First-principles data

## tetragonal Cd4BeSe5 [I-4, #82]
MGGAC results
CBM effective mass: 0.18 mₑ

## K2CaTe2 [Ibam]
MGGAC results
CBM effective mass: 0.36 mₑ

## tetragonal CdAt2 [P4_2/nmc, #137]
r2SCAN+D3(BJ) results
CBM effective mass: 0.17 mₑ

## triclinic CuSrLiClF5 [P1, #1]
r2SCAN results
remark: doubtful
CBM effective mass: 3.10 mₑ

## monoclinic GaSc4N5 [C2/m, #12]
r2SCAN results
CBM effective mass: 0.33 mₑ

## Ti2S4Br3Cl [P1]
LDA results
remark: doubtful
CBM effective mass: 2.16 mₑ

## orthorhombic RbCsS2 [Imm2, #44]
GAM results
CBM effective mass: 0.62 mₑ

## CsBiIn2Br6 [R3]
r2SCAN+SOC results
CBM effective mass: 1.57 mₑ